DFT results

crystal & symmetry & system & theory & remark & result \\
\hline
wurtzite Al$_{0.67}$Sc$_{0.33}$N(0001) film sandwiched between two Pt(111) electrodes under short-circuit boundary conditions & - & 8 cation planes, ordered alloy with zigzag chains of the minority cation, fcc Pt strained to the film, abrupt single-domain model, first metal plane of the top electrode replaced by Ti, polarization pointing toward the top interface & LDA on r2SCAN+rVV10 geometries & the same calculation in HSE06 missed its lab check; an electrode reconstructed & electron barrier Φ$_{e}$ at the interface with negative bound polarization charge 1.37 eV; conduction-band offset from the electrode Fermi level (P toward the interface) 0.56 eV; Φ$_{p}$ (P pointing away from the interface) 1.18 eV; Schottky barrier for holes Φ$_{Bp}$ (P toward the contact) 1.99 eV \\
reaction Hf(MeCp)N* → Hf(MeCp)* + N* on Hf/N-terminated HfN(100) & - & - & r2SCAN+rVV10//rev-vdW-DF2 & this method puts whole depositions too far uphill & reaction energy relative to isolated adsorbed species, without coadsorbate interactions 2.38 eV \\
AlN(10-10), with one F on each top Al and one H on each top N & - & etch step *Al + *NH2 + HBr(g) → *Al-Br + NH3(g) (HBr turning NH2 into NH3; once the site has reacted with 1 HBr), 0.93 nm² cell & RPBE//r2SCAN+rVV10 & not checked against measurements; a higher saddle may lie on the way; a lower path may exist; includes the relief of any strain from the step before; the reference surface relaxed to a lower form; the saddle covers only a later part of the step; the saddle covers only part of the step & transition-state energy relative to the adsorbed products 0.08 eV \\
cubic ordered Mg$_{0.25}$Zn$_{0.75}$Se & P-43m, #215 & Si substitutional on Se, alloy with an ordered atomic arrangement & r2SCAN with HSE06 band edges & an unsure finite-size correction; the host's gap may be too narrow & (+4/+2) thermodynamic transition level above the valence band edge 0.54 eV; (+4/+2) thermodynamic transition level below the conduction band edge 2.10 eV \\
non-crystalline In–Ga–Zn oxide with [In]:[Ga]:[Zn] = 1:1:4 & - & Zn atom (bonded to 4 O at 1.95 to 1.96 Å), defect-free, melt-quenched sample 5 & LAK on r2SCAN geometries & such values missed their lab check; a learned potential made the glass & nuclear quadrupole coupling constant C_Q of ⁶⁷Zn -12.6 MHz \\
amorphous In-Ga-O with In:Ga = 3:1 & - & O atom (bonded to 1 In and 2 Ga; 2.84 Å from the defect) at an O vacancy with one H 3.6 Å away (charge -1; as H on metal; the missing O was bonded to 3 In and 1 Ga; the metals nearest to the vacant site are Ga at 1.3 Å, In at 1.7 Å, In at 2.6 Å, In at 2.6 Å and In at 3.7 Å) & r2SCAN & not checked against measurements; a learned potential made the glass; metals trap two of the electrons, and in HSE06 such forms are almost never as stable as charge +1; without the cell's charged background, about 0.2 eV higher per unit of positive charge; with the core hole its sign may differ & initial-state contribution to the O 1s binding energy shift from the average over O atoms in the defect-free film 0.28 eV; initial-state ΔBE(O 1s) vs. the same atom without the defect -0.06 eV \\
reaction SiHCl$_{3}$* → SiHCl$_{2}$* + Cl* on Si-terminated PtSi(011) (axes b < a < c) precovered with 15.8 Si per nm² & - & supercell area of 1.58 nm² & rev-vdW-DF2 & this method missed its lab check on clean surfaces' barriers; the surface itself rearranges; the layer rearranges into a lower form than its reference; the layer rearranges into a higher form than its reference, and a lower one may exist; the search may have missed a lower arrangement of the layer; the saddle is mainly another motion than the bond's breaking & reverse activation barrier from the separately adsorbed products 1.66 eV \\
rutile GeO2 & P42/mnm & As on Ge's site next to a vacancy of O, charge 0, spin 1/2, about Cs symmetry, nucleus: O with 3 Ge at 1.85 to 1.94 Å, 1.94 Å from the atom with the most spin & HSE06 & this charge is never the stable one & smallest-magnitude principal value of the ¹⁷O hyperfine tensor -64.9 MHz; principal component of A(¹⁷O) with the second-largest magnitude -65.0 MHz; ¹⁷O principal hyperfine coupling constant (largest in magnitude) -96.5 MHz; core spin-polarisation contribution to A$_{iso}$(¹⁷O) 7.41 MHz \\